First-principles data

Task: estimate the HSE06 ΔSCF on r2SCAN+rVV10 geometries result for a Hf atom (in C8H14HfNO; bonded to O, N and 5 C, and to O of the surface) of the adsorbed product of the step O-Hf(C5H5)(NMe2)2* + MeOH → O-Hf(C5H5)(NMe2)(OMe)* + HNMe2 (earlier: HfCp(NMe2)3 binds at O-H and loses NMe2 as HNMe2) on α-cristobalite SiO2(101) with 4.9 single silanols per nm² (coverage 0.61 per nm²) (remark: its lab check passed, but had no case like this; its calibration, in a metal, may not carry over; the product may have lower forms; less sure for a transition metal in a compound).
Answer: Hf 4f7/2 BE (vs. E_vac of the adsorbate-free surface, one-point calibration to experiment) 21.51 eV

Task: estimate the PBEsol ΔSCF on r2SCAN+rVV10 geometries result for a surface Hf atom (bonded to 5 F and O; 1.8 Å below the surface's top heavy atom) of amorphous HfO2 with 6.7 F per nm² (remark: its lab check passed, but had no case like this; one small patch, and a learned potential made the glass; the surface is metastable, as it has a lower form; its calibration, in a metal, may not carry over; less sure for a transition metal in a compound).
Answer: Hf 4f7/2 core-electron binding energy (CEBE) relative to vacuum after calibration to a single measured line 23.01 eV

Q: What does HSE06 ΔSCF on r2SCAN+rVV10 geometries give for a Hf atom (in HfI3; bonded to 3 I, and to 3 O of the surface) of reacted HfI4 (split into HfI3 (on Al and O) and I (on Al)) on bare α-Al2O3 (0001) substrate (θ = 0.73 nm⁻²) (remark: its lab check passed, but had no case like this; its calibration, in a metal, may not carry over; other products may be lower; less sure, as electrons probably drifted into a level that the hole pulls down; less sure for a transition metal in a compound)?
A: The Hf 4f7/2 BE (vs. E_vac of the adsorbate-free surface, one-point calibration to experiment) is 22.87 eV.

Q: What does PBEsol ΔSCF on r2SCAN+rVV10 geometries give for a Hf atom (bonded to 4 Cl, and to 2 O of the surface) of intact adsorbed HfCl4 on hydroxylated m-ZrO2(-111) slab with 4.5 bridge-bonded OH per nm² of surface (θ = 0.75 nm⁻²) (remark: its lab check passed, but had no case like this; its calibration, in a metal, may not carry over; a bond of the surface opens; less sure for a transition metal in a compound)?
A: The Hf 4f7/2 BE (vs. E_vac of the adsorbate-free surface, one-point calibration to experiment) is 21.34 eV.

Task: estimate the PBEsol ΔSCF on r2SCAN+rVV10 geometries result for a Hf atom (in C9H24HfN3; bonded to 3 N, and to 3 O of the surface) of the adsorbed product of the step O-H* + Hf(NEtMe)4 → O-Hf(NEtMe)3* + HNEtMe on hydroxylated β-Ga2O3(010), with 5.8 terminal OH and 5.8 bridging OH per nm² (coverage 0.73 per nm²) (remark: its lab check passed, but had no case like this; its calibration, in a metal, may not carry over; the product may have lower forms; less sure for a transition metal in a compound).
Answer: Hf 4f7/2 BE (vs. E_vac of the adsorbate-free surface, one-point calibration to experiment) 19.65 eV

Task: estimate the HSE06 ΔSCF on r2SCAN+rVV10 geometries result for a Hf atom (in C9H24HfN3; bonded to 3 N, and to Si of the surface) of the adsorbed product of the step Hf(NEtMe)4 → Hf(NEtMe)3* + NEtMe* on clean (100) surface of silicon with p(2×2) ordering of buckled dimers (θ = 0.85 nm⁻²) (remark: its lab check passed, but had no case like this; its calibration, in a metal, may not carry over; the product may have lower forms; less sure, as electrons probably drifted into a level that the hole pulls down; less sure for a transition metal in a compound).
Answer: Hf 4f7/2 BE (vs. E_vac of the adsorbate-free surface, one-point calibration to experiment) 20.86 eV

Task: estimate the r2SCAN ΔSCF on r2SCAN+rVV10 geometries result for a Hf atom (bonded to 3 N and 5 C) of intact adsorbed HfCp(NMe2)3 on clean W(110) (θ = 0.88 nm⁻²) (remark: its lab check passed, but had no case like this; its calibration, in a metal, may not carry over; less sure for a transition metal in a compound).
Answer: Hf 4f7/2 core-level binding energy (CLBE, Fermi-level reference, aligned to one measured peak) 15.71 eV

Task: estimate the r2SCAN ΔSCF on r2SCAN+rVV10 geometries result for a Hf atom (in C6H18HfN3; bonded to 3 N, and to 3 O of the surface) of the adsorbed product of the step Hf(NMe2)4 → Hf(NMe2)3* + NMe2* on bare rutile TiO2(110) (coverage 0.87 per nm²) (remark: its lab check passed, but had no case like this; its calibration, in a metal, may not carry over; the product may have lower forms; less sure for a transition metal in a compound).
Answer: Hf 4f7/2 BE (vs. E_vac of the adsorbate-free surface, one-point calibration to experiment) 21.66 eV

Task: estimate the r2SCAN ΔSCF on r2SCAN+rVV10 geometries result for a Hf atom (bonded to 4 Cl, and to 3 N of the surface) of intact adsorbed HfCl4 on AlN(0001) with its top Al layer fully capped by NH2 and NH3 in a 3:1 ratio (θ = 1.00 nm⁻²) (remark: its lab check passed, but had no case like this; the slab has an unscreened polarization field; the slab's own field lowers the top's lines by roughly 0.55 eV against the substrate's; its calibration, in a metal, may not carry over; less sure for a transition metal in a compound).
Answer: Hf 4f7/2 BE (vs. E_vac of the adsorbate-free surface, one-point calibration to experiment) 20.42 eV

Q: What does PBEsol ΔSCF on r2SCAN+rVV10 geometries give for a Hf atom (bonded to 4 O, and to 2 O of the surface) of intact adsorbed Hf(OMe)4 on O-covered Mo(110) (0.50 ML, threefold sites, 2×1) (θ = 0.89 nm⁻²) (remark: its lab check passed, but had no case like this; its calibration, in a metal, may not carry over; less sure for a transition metal in a compound)?
A: The Hf 4f7/2 core-level binding energy (CLBE, Fermi-level reference, aligned to one measured peak) is 15.91 eV.

Q: What does r2SCAN ΔSCF on r2SCAN+rVV10 geometries give for a Hf atom (in C9H24HfN3; bonded to 3 N, and to N of the surface) of the adsorbed product of the step Hf(NEtMe)4 → Hf(NEtMe)3* + NEtMe* on bare, unpassivated (100) TiN (θ = 0.86 nm⁻²) (remark: its lab check passed, but had no case like this; its calibration, in a metal, may not carry over; the product may have lower forms; less sure for a transition metal in a compound)?
A: The Hf 4f7/2 core-level binding energy (CLBE, Fermi-level reference, aligned to one measured peak) is 15.77 eV.

Task: estimate the r2SCAN ΔSCF on r2SCAN+rVV10 geometries result for a Hf atom (in BCl2H5HfN3; bonded to 3 N, and to 4 N of the surface) of the adsorbed product of the step Hf-N-H* + BCl3 → Hf-N-BCl2* + HCl (earlier: HfCl4 binds at N-H and loses Cl as HCl, then NH3 replaces the grafted group's Cl with NH2, releasing HCl (three times)) on β-Si3N4(0001) with 6.0 NH2 and 6.0 NH per nm² (coverage 0.67 per nm²) (remark: its lab check passed, but had no case like this; its calibration, in a metal, may not carry over; the product may have lower forms; less sure for a transition metal in a compound).
Answer: Hf 4f7/2 BE (vs. E_vac of the adsorbate-free surface, one-point calibration to experiment) 19.44 eV

Q: What does r2SCAN ΔSCF on r2SCAN+rVV10 geometries give for a Hf atom (in C6H18HfN3; bonded to 3 N, and to 2 As of the surface) of the adsorbed product of the step Hf(NMe2)4 → Hf(NMe2)3* + NMe2* on bare, unpassivated (110) GaAs (θ = 0.74 nm⁻²) (remark: its lab check passed, but had no case like this; its calibration, in a metal, may not carry over; the product may have lower forms; less sure, as electrons probably drifted into a level that the hole pulls down; less sure for a transition metal in a compound)?
A: The Hf 4f7/2 BE (vs. E_vac of the adsorbate-free surface, one-point calibration to experiment) is 20.87 eV.

Q: What does RPBE ΔSCF on r2SCAN+rVV10 geometries give for a Hf atom (bonded to 4 N) of gaseous tetrakis(dimethylamido)hafnium (Hf(NMe2)4) (isolated gas-phase molecule) (remark: its lab check passed, but lacked some of these elements; its calibration, in a metal, may not carry over; less sure for a transition metal in a compound)?
A: The Hf 4f7/2 core-electron binding energy (CEBE) relative to vacuum after calibration to a single measured line is 20.01 eV.

Q: What does RPBE ΔSCF on r2SCAN+rVV10 geometries give for a Hf atom (bonded to 4 Cl) of gaseous hafnium tetrachloride (HfCl4) (isolated molecule) (remark: its lab check passed, but lacked some of these elements; its calibration, in a metal, may not carry over; less sure for a transition metal in a compound)?
A: The Hf 4f7/2 core-electron binding energy (CEBE) relative to vacuum after calibration to a single measured line is 23.91 eV.